DFT results

| crystal | space group | system | theory | remark | result |
|---|---|---|---|---|---|
| monoclinic (P21/c) ZrO2 with Al on 6.25% of cation sites and F on 3.12% of anion sites | - | fully relaxed Zr30Al2O62F2 supercell, one special quasi-random structure | HSE06 on r²SCAN+rVV10 geometries | not checked against measurements | E − E_Pca2_1 -60.4 meV per formula unit |
| GaN (P63mc) with Te on 2.08% of the N sites (9.2×10²⁰ cm⁻³) | - | periodic array of neutral dopants, at the undoped r2SCAN lattice, no spin-orbit coupling | HSE06 on r²SCAN geometries | not checked against measurements | shift caused by doping in the lowest of the levels split from the top of the valence band -0.338 eV; spectral weight of the lowest sublevel of the split valence band edge 20 %; valence band edge shift due to doping (second split component from the bottom) 0.122 eV; VBM spectral weight (second split component from the bottom) 74 % |
| wurtzite Al0.67Sc0.33N(0001) capacitor with short-circuited Al(111) electrodes | - | 8 cation planes thick, ordered alloy with zigzag chains of the rarer cation, fcc Al strained to fit the film, abrupt single-domain model, with 1/3 N removed and 1/3 O added for each outermost cation at its top interface, at the top electrode | r²SCAN+rVV10 | this method missed its lab check; an electrode reconstructed; includes any change in the interface's bonding | ΔΦ_B for electrons (P away from electrode − P toward electrode) 0.42 eV; electron barrier change ΔΦ_n upon switching, scaled to the thick-film limit (polarization away from the electrode minus toward it) 0.42 eV; λ_eff 0.017 Å |
| hydroxylated monoclinic HfO2(-111), with 2.3 terminal OH and 2.3 bridging OH per nm² | - | reaction O-H* + HfCl4 → O-HfCl3* + HCl, 1.31 nm² cell | HSE06-D3(BJ)//r²SCAN+rVV10 | r2SCAN+rVV10 missed its lab check on barriers; the saddle may be that of another motion | E_TS − E_IS, with the adsorbed state as initial state (IS) 0.58 eV; TS energy relative to separated reactants -2.66 eV; highest energy barrier from a minimum lying on the path itself 0.65 eV |
| gas-phase reaction Al(CH3CH(CH2)CH3)2(acac) → AlH(CH3CH(CH2)CH3)(acac) + CH3C(CH2)CH3 | - | acac: acetylacetonate | rev-vdW-DF2//PBE0-D3(BJ) | the same calculation in ωB97M-V missed its lab check | ΔH_rxn at 298 K 93.8 kJ mol⁻¹ |
| Si(100)-(2×1):H with one H on each dimer atom | - | etch step H2O2(g) → H2O (near the surface, with no covalent bond to it) + O (on its neighbour Si and the site's own Si), with the surface's Si-Si (the named bond) parted (the first reaction of H2O2 near the Si-Si back bond of (*Si)SiF3; once the site has reacted with 2 HF), surface unit cell of 1.18 nm² | r²SCAN+rVV10 | - | ZPE correction to E_a (from the adsorbed state) -0.05 eV; ΔZPE of the transition state relative to the separated reactants -0.01 eV; zero-point energy change upon adsorption prior to reaction 0.05 eV; zero-point energy correction to the reaction energy, from separated reactants to product 0.04 eV |
| free-standing (001) slab of polar orthorhombic (Pca21) ZrO2 with 6 cation layers | - | polar axis [001], substitutions of 2 Cl for one O, 1 per side per 27 Å², surfaces named by the polarization before relaxation | one-shot HSE06 on r²SCAN+rVV10 orbitals and geometries | not checked against measurements | E(parent bulk) − E(monoclinic P21/c bulk) 62.4 meV per cation |
| gas-phase dissociative electron attachment e⁻ + TeHEt → TeH⁻ + C2H5 | - | - | PBE0-D3(BJ)//ωB97X-D3(BJ) | not checked against measurements | E_th (thermochemical, 0 K) 0.12 eV |
| the gas-phase dissociative ionization e⁻ + GeH3Et → GeH2Et + H⁺ + 2 e⁻ | - | - | ωB97M-V//ωB97X-D3(BJ) | not checked against measurements | E_th (thermochemical, 0 K) 17.02 eV |
| bare Ru(0001) surface | - | reaction Hf(NO3)4 → Hf(NO3)4* (between the inhibitors) at a full inhibitor layer of acetylacetone (enol) (bound by Hacac → C5H7O2* + ½ H2; 2.5 per nm²), 1.57 nm² surface unit cell | rev-vdW-DF2//r²SCAN+rVV10 | not checked against measurements; the inhibitors move aside, over an unknown barrier; the top may be a constrained point on the way into the layer | TS energy relative to separated reactants -0.07 eV |
| gaseous SbH2Ph | - | name: dihydrido(phenyl)antimony | CCSD(T)//ωB97X-D3(BJ) | not checked against measurements; the ion is at best metastable | adiabatic electron affinity E_ea -0.33 eV; VDE of the anion 0.66 eV |
| monoclinic Ga2O3 | - | manganese atom occupying a gallium lattice site, 4i Wyckoff site, 6 O neighbours, mean distance 2.00 Å | HSE06 | this method missed its lab check on levels | ZPL for capture of a valence-band hole (initial charge state 0) 2.14 eV; E_rel (h⁺ capture at q = 0) 1.17 eV; average phonon energy ⟨ħω⟩ for hole trapping at a defect of charge 0 64 meV; lower-bound Huang-Rhys factor for capture of a hole by the defect with charge 0 18.3; classical hole capture barrier from the configuration coordinate diagram (initial charge 0) 0.20 eV; peak emission energy E_em for hole capture at charge 0 (if radiative) 0.98 eV |
| Ti3Al | P6_3/mmc, #194 | anti-site disordering, S_LRO = 0.00, versus 1 for the ordered crystal and 0 for random site occupancy | r²SCAN on PBEsol geometries | - | approximate percentage of the projected density of states at E_F on Ti atoms 99 %; approximate percentage of the projected density of states at E_F on Al atoms 1 % |
| Si substituting for Al at the Σ3 (112)[1-10] symmetric tilt grain boundary in L12 Al3Sc | - | one solute atom per 1.64 nm² | RPBE | not checked against measurements; the cut leaves faces that lie above the crystal's plain ones | Rice-Wang change in work of separation per solute atom, solute at its most stable site on either fracture surface (negative if embrittling) -0.25 eV |
| 4H-SiC:Ga (P63mc, [Ga] = 1.3×10²¹ cm⁻³, 2.78% of Si sites) | - | neutral dopant in a periodic supercell, hexagonal site with 4 C neighbors, undoped r2SCAN lattice parameters, 3m site symmetry, without SOC | HSE06 on r²SCAN geometries | not checked against measurements; another form is close in energy, and other methods may prefer it | valence band maximum minus Fermi energy for the pristine crystal with an equal number of holes in the rigid-band picture 0.204 eV; N(E_F) of the undoped host with rigid bands at the same hole concentration 9.9e+21 per eV per cm³ |
| an O vacancy near the interface of SiO2 on 4H-SiC(1-100) | - | 4.6 Å into the amorphous SiO2 from interface 2, at a site bonded to 2 Si | HSE06 | one site in one model; one charge is only metastable; this method missed its lab check | optical transition level for charge -1 → 0 above E_V of 4H-SiC 2.11 eV; E(q = 0, geometry of q = -1) − E(q = 0, relaxed geometry) 1.31 eV; ΔQ (0/-1) 8.1 amu^½ Å |
| gaseous ScCp2(NEtMe) | - | - | PBE0-D3(BJ) | - | permanent electric dipole moment 0.53 D; energy of the highest occupied molecular orbital -5.53 eV; calculated ΔE_HOMO-LUMO 4.31 eV; ZPE 732.8 kJ mol⁻¹; S⦵(298 K) 517 J/(mol K); harmonic frequency of the mode with the highest IR intensity 804 cm^-1 |
| gas-phase reaction TeH(OtBu) → TeH + OtBu | - | - | a collision-limit estimate on ωB97M-V//PBE0-D3(BJ) | not checked against measurements; spin-orbit coupling is treated only roughly | log10 of an upper bound on the high-pressure rate constant in s⁻¹ at 200 °C -4.5; log10 of an upper bound on the high-pressure rate constant in s⁻¹ at 300 °C -0.6; log10 of an upper bound on the high-pressure rate constant in s⁻¹ at 400 °C 2.0 |
| Ge–Ge bond cleavage in the SiGe cluster model Ge(SiH3)2(OH)-GeH3 by F⁻ in aqueous solution | - | adduct-free direct pathway, 1 M etchant, 3 added explicit waters | PBE0-D3(BJ)/SMD//B3LYP-D4 | this method missed its lab check | Gibbs free energy of the reactant complex relative to the separated reactants at 25 °C 24.1 kJ mol⁻¹; ΔG of the intermediate vs. separated reactants (bond broken, new group bound to the center, 25 °C) 115.4 kJ mol⁻¹; Gibbs free energy of the second transition state (H transfer) relative to the separated reactants at 25 °C 130.8 kJ mol⁻¹; relative Gibbs energy of the post-reaction complex (25 °C, separated reactants as zero) 57.9 kJ mol⁻¹ |
| amorphous Al2O3 on β-Ga2O3(-201) | - | O atom (bonded to 2 Al at 1.76 to 1.78 Å with an angle of 126°; 1.0 Å into the amorphous Al2O3 from the interface) in a stack | PBEsol ΔSCF on HSE06 geometries | atoms' shifts narrowly missed their lab check; one small model of the interface; the glass has partly ordered; includes this model's interface dipole | O 1s binding energy shift with respect to the average peak position within the β-Ga2O3 -0.20 eV; initial-state part of the O 1s shift (relative to the mean line inside the β-Ga2O3) -0.72 eV; final-state (screening) part of the O 1s shift (relative to the mean line inside the β-Ga2O3) 0.52 eV |
| gaseous SnH2(PH3) | - | name: dihydrido(phosphine)tin | CCSD(T)//ωB97X-D3(BJ) | not checked against measurements | IP_vert 8.05 eV; ionization energy (adiabatic) 7.52 eV; adiabatic EA (anion relaxes to weakly associated fragments) 0.72 eV; VDE (fragmented anion, loosely held together) 1.29 eV |
| amorphous Al2O3 surface bearing 7.2 OH groups per nm² | - | reaction O-H* + Hf(NMe2)4 → O-Hf(NMe2)3* + HNMe2 (Hf(NMe2)4 = tetrakis(dimethylamido)hafnium) at a full inhibitor layer of acetic acid (bound by AcOH + OH* → C2H3O2* + H2O; 5.4 per nm²), less one molecule per cell,, 1.11 nm² surface unit cell | r²SCAN+rVV10 | not checked against measurements; one patch of a glass that a learned potential made; the reference layer relaxed to a lower form; the slab has a lower form | ΔE_rxn (separated reactants → separated products) 0.21 eV |
| [CuO(H2O)4]⁺ cation in water | - | square pyramidal, triplet | ωB97M-V/SMD//B3LYP-D4 with no outer waters | - | Cu–oxo Wiberg bond index 0.45; lowest Cu–O(H2O) WBI 0.07; maximum Cu–OH₂ Wiberg bond index 0.15 |
| a-MoO3 with 4.1 OH/nm² (Mo native oxide model) | - | reaction C3H9OSi* + H2O → C3H10OSi + OH* at a full inhibitor layer of (dimethylamino)trimethylsilane (bound by SiMe3(NMe2) + H* → SiC3H9* + C2H7N; 2.7 per nm²), 1.46 nm² surface unit cell | HSE06-D3(BJ)//r²SCAN+rVV10 | r2SCAN+rVV10 missed its lab check on layers' densities and losses; one patch of a glass that a learned potential made | adsorbed-product state energy with respect to the isolated reactants -0.35 eV; ΔE_rxn (separated reactants → separated products) 0.49 eV; reaction energy for desorption of the gaseous product 0.84 eV |